Simulation summary

- ordered AlSb₀.₇₅As₀.₂₅ (space group No. 215), Ga_Al center, atomically ordered alloy: r2SCAN+rVV10 QTAIM charge of the Ga atom with the defect in the 0 charge state 0.49 e